Calculated properties

crystal  space group  method  result
C24H34N4O6  P-1  r2SCAN+rVV10  me* 3.20 m_e
AgSn3Te4  I4/mmm  r2SCAN+rVV10  average partial charge on silver by Bader partitioning 0.23 e; average partial charge on tin by Bader partitioning 0.71 e; average partial charge on tellurium by Bader partitioning -0.59 e
Rb2BeGeCl6  R3m  HSE  calculated bandgap energy 4.47 eV
SrAg3Mn4O12  Im-3  r2SCAN+U  local magnetic moment on Ag 0.08 μB; local magnetic moment on Mn 3.28 μB; local magnetic moment on O -0.03 μB